We ran HSE06 on r²SCAN geometries on an In atom (neighbours O at 2.06, 2.08, 2.14, 2.19 and 2.23 Å; nearest metal Zn at 3.06 Å; 5.03 Å from the defect) at interstitial H (charge 0; as H on metal; nearest metals Zn at 1.7 Å, Zn at 1.7 Å, Zn at 2.6 Å, Zn at 2.7 Å and Zn at 3.0 Å) in a-InGaZnO4 model prepared by cooling at 270 K/ps (remark: a learned potential made the glass; this method's Ga and In couplings were 30 to 70% too small in two measured radicals; the isotropic part lacks core polarization; this form is never the stable one in HSE06) and found that its isotropic ¹¹⁵In hyperfine coupling is -17.7 MHz, its principal ¹¹⁵In hyperfine value (smallest in size) is -16.9 MHz, its principal ¹¹⁵In hyperfine value (middle in size) is -17.9 MHz and its principal ¹¹⁵In hyperfine value (largest in size) is -18.2 MHz.